Calculated properties

Crystal; Symmetry; Functional; Remark; Electron effective mass [electron masses]
Ag₂GeS₂Se₂Sr; #5; TASK; -; 0.52
CsF₃Ge; #11; MGGAC; doubtful; 2.53
CdMgS₃Zn; #160; LDA; -; 0.17
F₂INa₃; #164; PBEsol; -; 0.44